Calculated properties

tetragonal Pd9 Sb1 Ti2 [P4/mmm, tetragonal]
functional: r2SCAN
plasma energy: 2.41 eV
Fermi-surface rms average of v<sub>F</sub>: 2.91 ×10⁵ m/s
product of resistivity and mean free path: 27.6 ×10⁻¹⁶ Ω m²
minimum plasma frequency: 1.82 eV
maximum plasma frequency: 2.66 eV
ρλ along the most favorable axis: 22.6 ×10⁻¹⁶ Ω m²